crystal  space group  functional  mixing energy relative to InVO₄ and GaVO₄ in the Cmcm structure [meV atom⁻¹]
InGaV2O8  C2/m  LDA  -0.406